Simulation summary

CdGaAlS4 (space group I-4, no. 82) | r²SCAN | energy of formation -1.0 eV per atom